First-principles data

Q: What does DFT-HSE06 give for TaAu (P4/mmm, #123) (SL with (m, n) = (3, 3))?
A: The theoretical band-gap energy is 0.00 eV.